Calculated properties

We ran GGA-PBEsol on Ti₂CrN₃ (I4/mmm) and found that its elastic constant C13 is 129.2 GPa, its elastic constant C33 is 599.4 GPa, its elastic constant C44 is 133.8 GPa, its largest spin moment on one atom is 2.059 μB, its magnetocrystalline anisotropy (positive for an easy axis) is 0.028 meV/atom and its magnetocrystalline anisotropy per volume (positive for an easy axis) is 0.500 MJ/m³.